Calculated properties

Crystal	Symmetry	Functional	Formation energy [eV/atom]
triclinic Nb2Po4OCl10	P-1, #2	r²SCAN+rVV10	-1.28
Na4UHf3S8	R-3m	r2SCAN meta-GGA	-1.68
monoclinic K2UNpS6	P21/c, #14	r²SCAN+rVV10	-1.56
tetragonal Tl2TeI2Br4	I4/m, #87	r²SCAN+rVV10	-0.59
orthorhombic LaAu2Al5	Immm, #71	r2SCAN meta-GGA	-0.56
tetragonal Ti3VFe4	P4/mmm, #123	r2SCAN meta-GGA	-0.18
Sc4Cu2AgZn	R-3m	r2SCAN meta-GGA	-0.29
triclinic C11H11ClN2Sn	P-1, #2	r²SCAN+rVV10	-0.11
tetragonal Zr2TiZnN	P4/mmm, #123	r2SCAN meta-GGA	-0.95
monoclinic Ca3Mg2Ga4	C2/m, #12	r2SCAN meta-GGA	-0.42
Cs2NaGa3F12	R-3m	r2SCAN meta-GGA	-3.03
orthorhombic Y4InCBi	Cmcm, #63	r2SCAN meta-GGA	-0.76
trigonal Sr3Au4Zn2Al2	P-3m1, #164	r2SCAN meta-GGA	-0.58
trigonal ordered W0.75Mo0.25SeS	P3m1, #156	r²SCAN+rVV10	-0.79
hexagonal Ca2LaGa6	P6/mmm, #191	r2SCAN meta-GGA	-0.66
triclinic BiZrCl2	P-1, #2	r²SCAN+rVV10	-1.47